PBEsol predicts that InAl2As3 [No. 119] has a cell volume per atom of 24.6 A^3/atom.